DFT results

the aqueous cleavage of the Si-Si bond of Si(OH)3-SiH2F (a cluster model of silicon) by OH⁻ (3 further explicit waters, etchant at 1 mol/L, associative path) was studied in PBE0-D3(BJ)/SMD//B3LYP-D4 (remark: this method missed its lab check), where its Gibbs energy barrier at 25 °C (largest rise from the reactants or any minimum reached first) equals 53.4 kJ/mol and its log10 of the Eyring rate per bond in s⁻¹ (25 °C, 1 mol/L of etchant) equals 3.4. Within LC-ωPBE-D3(BJ)/SMD//B3LYP-D4, Si-N bond breaking by F⁻(aq) in SiCN modeled as a Si(OH)₃-N(CH₃)SiH₃ cluster (3 further explicit waters, etchant at 1 mol/L, associative path) (remark: this method missed its lab check; ωB97M-V's Si-N barriers are far below those from measured etch rates) is found to have a Gibbs energy barrier at 25 °C (largest rise from the reactants or any minimum reached first) of 66.4 kJ/mol and a log10 of the Eyring rate per bond in s⁻¹ (25 °C, 1 mol/L of etchant) of 1.2. the NH₃-assisted hydrolysis of the Si–Si bond in the silicon cluster model SiH(SiH₃)F-SiH₃ in aqueous solution (3 further explicit waters, etchant at 1 mol/L, an alternative to the lowest path found, associative path) was studied in r2SCAN-D4/SMD//B3LYP-D4 (remark: this method missed its lab check), where its Gibbs energy barrier at 25 °C (largest rise from the reactants or any minimum reached first) equals 38.8 kJ/mol. Within ωB97M-V/SMD//B3LYP-D4, the aqueous cleavage of the Ge-Si bond of Ge(SiH3)(OH)2-SiH3 (a cluster model of SiGe) by HF (no further explicit waters, etchant at 1 mol/L, direct path with no adduct) (remark: this method missed its lab check; ωB97M-V's barriers for Ge and SiGe are far above those from measured etch rates) is found to have a Gibbs energy barrier at 25 °C (largest rise from the reactants or any minimum reached first) of 177.2 kJ/mol, a log10 of the Eyring rate per bond in s⁻¹ (25 °C, 1 mol/L of etchant) of -18.2 and a log10 of the second-order Eyring rate constant per bond in L mol⁻¹ s⁻¹ (25 °C, dilute limit) of -18.0. Within ωB97M-V/C-PCM//B3LYP-D4, the aqueous oxidation of the Ge-Si bond of Ge(SiH3)2(OH)-SiH3 (a cluster model of SiGe) by H2O2 with NH3 (3 further explicit waters, etchant at 1 mol/L, its parts already together, an alternative to the lowest path found, multistep oxidation) (remark: this method missed its lab check; the vibrations don't confirm a saddle; ωB97M-V's barriers for Ge and SiGe are far above those from measured etch rates) is found to have a Gibbs energy barrier at 25 °C (largest rise from the reactants or any minimum reached first) of 58.3 kJ/mol. Within PBE0-D3(BJ)/SMD//B3LYP-D4, the aqueous cleavage of the Ge-Si bond of Ge(OH)F2-SiH3 (a cluster model of SiGe) by HF (3 further explicit waters, etchant at 1 mol/L, an alternative to the lowest path found, associative path) (remark: this method missed its lab check; ωB97M-V's barriers for Ge and SiGe are far above those from measured etch rates) is found to have a Gibbs energy barrier at 25 °C (largest rise from the reactants or any minimum reached first) of 191.6 kJ/mol. Within ωB97M-V/SMD//B3LYP-D4, Si-Ge bond breaking by F⁻(aq) in SiGe modeled as a Si(GeH₃)(OH)F-GeH₃ cluster (3 further explicit waters, etchant at 1 mol/L, associative path) (remark: this method missed its lab check; ωB97M-V's barriers for Ge and SiGe are far above those from measured etch rates) is found to have a Gibbs energy barrier at 25 °C (largest rise from the reactants or any minimum reached first) of 25.3 kJ/mol, a log10 of the Eyring rate per bond in s⁻¹ (25 °C, 1 mol/L of etchant) of 8.4 and a log10 of the second-order Eyring rate constant per bond in L mol⁻¹ s⁻¹ (25 °C, dilute limit) of 8.4. aqueous-phase Ge–Si bond scission by HF + H₃O⁺ in the SiGe model cluster Ge(OH)₃-SiH₃ (3 further explicit waters, etchant at 1 mol/L, its parts already together, an alternative to the lowest path found, associative path) was studied in r2SCAN-D4/SMD//B3LYP-D4 (remark: this method missed its lab check; ωB97M-V's barriers for Ge and SiGe are far above those from measured etch rates), where its Gibbs energy barrier at 25 °C (largest rise from the reactants or any minimum reached first) equals 190.7 kJ/mol. Within r2SCAN-D4/SMD//B3LYP-D4, the aqueous cleavage of the Si-Ge bond of SiH(GeH3)2-GeH3 (a cluster model of SiGe) by water (helped by NH3) (3 further explicit waters, etchant at 1 mol/L, an alternative to the lowest path found, associative path) (remark: this method missed its lab check; rough, as a constrained structure stands in for a saddle; a structure keeps a stray imaginary mode; ωB97M-V's barriers for Ge and SiGe are far above those from measured etch rates) is found to have a Gibbs energy barrier at 25 °C (largest rise from the reactants or any minimum reached first) of 87.3 kJ/mol. the aqueous cleavage of the Si-O bond of SiF3-OSO2OH (a cluster model of SiO2 in sulfuric acid) by F⁻ (3 further explicit waters, etchant at 1 mol/L, a second alternative to the lowest path found, associative path) was studied in LC-ωPBE-D3(BJ)/SMD//B3LYP-D4 (remark: this method missed its lab check), where its Gibbs energy barrier at 25 °C (largest rise from the reactants or any minimum reached first) equals 25.3 kJ/mol. Within r2SCAN-D4/SMD//B3LYP-D4, H₃PO₄-mediated water attack that cleaves the Si–O bond of Si(CH₃)₃-OH (a molecular model of a low-κ organosilicate) in aqueous solution (3 further explicit waters, etchant at 1 mol/L, associative path) (remark: this method missed its lab check) is found to have a Gibbs energy barrier at 25 °C (largest rise from the reactants or any minimum reached first) of 78.6 kJ/mol and a log10 of the Eyring rate per bond in s⁻¹ (25 °C, 1 mol/L of etchant) of -1.0. Within LC-ωPBE-D3(BJ)/SMD//B3LYP-D4, In-O bond breaking by H₃PO₄(aq) in In₂O₃ modeled as an In(OH)₂(H₂O)-OIn(OH)₂(H₂O) cluster (3 further explicit waters, etchant at 1 mol/L, an alternative to the lowest path found, a path on which the metal first binds the new group) (remark: this method missed its lab check; the metal has fewer neighbors than in many solids, so may react far more easily than its film; the metal may hold too few waters; ωB97M-V's barriers on metals are below measured ones; forms with a further bridge, which can be much lower, were left out) is found to have a Gibbs energy barrier at 25 °C (largest rise from the reactants or any minimum reached first) of 54.7 kJ/mol. Within ωB97M-V/SMD//B3LYP-D4, Si–Si bond scission by HF₂⁻ in water for the silicon model cluster Si(SiH₃)F₂–SiH₃ (no further explicit waters, etchant at 1 mol/L, associative path) (remark: this method missed its lab check; with so few waters the barrier may be far off) is found to have a Gibbs energy barrier at 25 °C (largest rise from the reactants or any minimum reached first) of 61.0 kJ/mol, a log10 of the Eyring rate per bond in s⁻¹ (25 °C, 1 mol/L of etchant) of 2.1 and a log10 of the second-order Eyring rate constant per bond in L mol⁻¹ s⁻¹ (25 °C, dilute limit) of 5.3. NH₂O⁻ attack in aqueous solution that breaks the Si–Si bond of SiF-Si at a (111)-type corner of a ten-atom silicon cage passivated with hydrogen (3 further explicit waters, etchant at 1 mol/L, associative path) was studied in LC-ωPBE-D3(BJ)/SMD//B3LYP-D4 (remark: this method missed its lab check), where its Gibbs energy barrier at 25 °C (largest rise from the reactants or any minimum reached first) equals 62.5 kJ/mol and its log10 of the Eyring rate per bond in s⁻¹ (25 °C, 1 mol/L of etchant) equals 1.8. the aqueous cleavage of the Zn-O bond of Zn(OH)(H2O)2-OZn(OH)(H2O)2 (a cluster model of an oxide of In, Ga, Zn or Sn, such as IGZO or ITO) by H2O2 (keeping its O-O bond) (3 further explicit waters, etchant at 1 mol/L, a path on which the metal first binds the new group) was studied in ωB97M-V/C-PCM//B3LYP-D4 (remark: this method missed its lab check; the metal has fewer neighbors than in many solids, so may react far more easily than its film; the metal may hold too few waters; ωB97M-V's barriers on metals are below measured ones; forms with a further bridge, which can be much lower, were left out), where its Gibbs energy barrier at 25 °C (largest rise from the reactants or any minimum reached first) equals 31.4 kJ/mol and its log10 of the Eyring rate per bond in s⁻¹ (25 °C, 1 mol/L of etchant) equals 7.3. Within PBE0-D3(BJ)/SMD//B3LYP-D4, the wet-etch step in which H₃PO₄(aq) and H₃O⁺(aq) together cleave the B-O bond of BF₂-OSi(OH)₃ (model cluster for borosilicate glass) (3 further explicit waters, etchant at 1 mol/L, its parts already together, associative path) (remark: this method missed its lab check) is found to have a Gibbs energy barrier at 25 °C (largest rise from the reactants or any minimum reached first) of 54.0 kJ/mol and a log10 of the Eyring rate per bond in s⁻¹ (25 °C, 1 mol/L of preassociated etchant) of 3.3.